compound, symmetry, system, functional, remark, result
Cd4ZnTe5, R3m, "F on Te's site, site 3a at 0 0 0.15", HSE06, -, transition level ε(−/+) measured from the VBM 1.45 eV; transition level ε(−/+) measured down from the CBM 0.12 eV
CuCo4GaS8, F-43m, "(110) surface, ending in 2 S over 2 Co and, on the other side, ending in CuCo2GaS4 over 2 S", r²SCAN, -, average surface energy of the two slab faces 1.11 J m⁻²; azimuthally averaged mean surface stress (tensile > 0) 0.2 N/m
BaAl2O7B2, R32, -, r²SCAN with HSE06 band edges, only lower bounds, Fermi-level limit for hole doping measured upward from the top of the valence band 1.67 eV; n-type pinning energy below the conduction band minimum 0.58 eV
Ni2AsTe2, P6_3/mmc, -, r²SCAN+rVV10, -, calculated monolayer band gap 0.00 eV
(001) ordered In0.5Al0.5Cl2 surface, Pnma, "terminated by 2 Cl over In, Al and Cl, from the bulk band edges", HSE06, -, ionization energy 7.03 eV
příbramite (copper antimony diselenide), -, "V_Se, 4c lattice site at (0.12, 0.25, 0.32) in reduced coordinates", HSE06, further charges may be stable, transition level ε(0/2+) measured from the VBM 0.48 eV; transition level ε(0/2+) measured down from the CBM 0.73 eV
double perovskite barium indium niobate, -, V_In, r²SCAN with HSE06 band edges, -, unpaired electron count at charge +3 0.00; unpaired electron count at charge +2 1; unpaired electron count at charge +1 0.00; unpaired electron count at charge -3 0.00
(10-10) Sc5Ge3 surface, P6_3/mcm, terminated by ScGe over Sc, r²SCAN, -, electron work function 3.26 eV
Ag2Zn0.5Fe0.5SiS4, Pc, random substitutional alloy, r²SCAN, -, alloy formation energy relative to the end members 0.1 meV atom⁻¹; enthalpic interaction parameter 0.004 eV per shared site; net spin magnetic moment per atom 0.00 μ_B/atom; theoretical density 4.31 g/cm3; excess volume over the linear Vegard interpolation between end members 0.0 %
(010) Ag2SiS3 surface, P2_1/c, "terminated by Ag over S, half a plane of S, S, Si and Ag", r²SCAN, -, isotropic part of the surface stress tensor (positive for tension) -0.5 N/m
tetragonal YOF, P4/nmm, V on Y's site, r²SCAN with HSE06 band edges, -, unpaired electron count at charge +2 0.00; unpaired electron count at charge +1 1; unpaired electron count at charge 0 2; unpaired electron count at charge -1 3; unpaired electron count at charge -2 4; unpaired electron count at charge -3 3
4H-carborundum, -, "B–vacancy pair moving on the Si sublattice, q = -2, unpaired electrons: 3", RPA+ on HSE06's orbitals, The program warned of lost_moment; this method missed its lab check, (0 0 1) in-plane migration barrier 3.44 eV